rhombohedral molybdenum disulfide, Ru(Mo) center / r2SCAN+rVV10 / Bader charge of the Ru atom (defect charge +2) 0.63 e / Bader charge of the Ru atom (defect charge +1) 0.65 e